We ran SevenNet-0 (machine-learned potential) on Sn2CSi5 (Cmm2) (remark: without LO-TO splitting) and found that its maximum zone-center phonon frequency (no LO-TO splitting) is 593 cm⁻¹. We ran PET-MAD-S 1.6 (machine-learned potential) on orthorhombic Ba2GaBi2 (Cmc21) (remark: without LO-TO splitting) and found that its maximum zone-center phonon frequency (no LO-TO splitting) is 134 cm⁻¹. We ran MACE-MPA-0 (machine-learned potential) on tetragonal FePdNi (I4mm) (remark: without LO-TO splitting) and found that its maximum zone-center phonon frequency (no LO-TO splitting) is 248 cm⁻¹. When monoclinic C2N2O6S2 (C2/c) is calculated with PET-OMat-S+D3(BJ) (machine-learned potential) (remark: without LO-TO splitting), the maximum zone-center phonon frequency (no LO-TO splitting) is 1689 cm⁻¹. When cubic CoAl2 (Fm-3m) is calculated with DFT (LDA) (remark: without LO-TO splitting), the maximum zone-center phonon frequency (no LO-TO splitting) is 339 cm⁻¹. We ran DFT (PBEsol) on rhombohedral CsFeF6 (R-3) (remark: without LO-TO splitting) and found that its maximum zone-center phonon frequency (no LO-TO splitting) is 670 cm⁻¹. We ran DFT (PBEsol) on rhombohedral Ni2CuIn4 (R-3m) (remark: without LO-TO splitting) and found that its maximum zone-center phonon frequency (no LO-TO splitting) is 230 cm⁻¹. When tetragonal Mn4PdPtNi4 (P4/m) is calculated with PET-OMat-S (machine-learned potential) (remark: without LO-TO splitting), the maximum zone-center phonon frequency (no LO-TO splitting) is 267 cm⁻¹.